| crystal | space group | system | method | result |
|---|---|---|---|---|
| Ba4Sb2O | I4mm | - | r2SCAN+rVV10 | shear modulus 21 GPa; Young's modulus 53 GPa |
| Zn15PtO12S4 | Cm | - | HSE06 | computed band gap 2.31 eV |
| CaFe2I8 | C2/m | - | r2SCAN | largest atomic moment 3.69 μB; magnetisation 0.00 T; lead of parallel spins over the best other order -19 meV per magnetic atom |
| TcTi3 | Immm | (015) slab | r2SCAN | work function 3.80 eV |
| Bi8Ga15IrP8 | C2 | - | r2SCAN+rVV10 | volume 24.8 Å³ per atom |
| Li6Ca3Sn5 | Immm | (001) surface | r2SCAN | adsorption energy of whole NH3 in r2SCAN -0.83 eV |
| FeLi3HP2O8 | P-1 | - | r2SCAN+U | formation energy -2.32 eV per atom |
| Ca3SrO4 | Pm-3m | - | a calculation of effective masses (r2SCAN on HSE06's structure, without spin-orbit coupling) | distance from the electrons' edge to the other spin's 0.00 eV; electrons' distance to the next band at their edge 0.00 eV; holes' least distance to the next band, among the states near their edge 0.00 eV; hole mass in the lightest direction 1.26 mₑ; hole mass in the heaviest direction 1.26 mₑ; distance from the holes' edge to the other spin's 0.00 eV |